TaO(AsO4) in P4/n | r2SCAN | root-mean-square displacement of Ta along one axis at 0 K: 0.027 Å | root-mean-square displacement of As along one axis at 0 K: 0.034 Å | root-mean-square displacement of O along one axis at 0 K: 0.058 Å
WNb2Ba4O12 in R3m, No. 160 | r2SCAN | specific heat capacity at constant volume cV (T = 298 K): 0.343 J g⁻¹ K⁻¹
FeCoNiF6 in P4_2nm, No. 102, at 300 K | r2SCAN+U | phonon thermal conductivity along the a axis: 7.9 W/(m·K) | b-axis lattice thermal conductivity: 7.9 W/(m·K) | lattice thermal conductivity along [001]: 11 W/(m·K)
Gd2WO6 in P212121 | r2SCAN | specific heat capacity at constant volume cV (T = 298 K): 0.293 J g⁻¹ K⁻¹